formula, symmetry, case, method, theoretical band gap [eV]
TiMoC, #119, "(100) face, slab thickness = 4.2 Å", DFT-LDA, 0.00
NaLuS2, #166, "(11-20) face, slab thickness = 3.8 Å", DFT-LDA, 2.94